First-principles data

Formula & Symmetry & System & Functional & Remark & ν_res, lowest resonant scattering frequency of phonons, sharp or broad, from phase shifts [THz] \\
\hline
4H-SiC & P63mc & interstitial Al, 4H polytype, charge +1 & PBEsol (partly with r2SCAN force constants) + T-matrix & not checked against measurements; the defect's scattering is probably a little low; a charged defect's resonance can depend on the cell's size; from a small supercell, whose images affect the defect strongly & 4.9 \\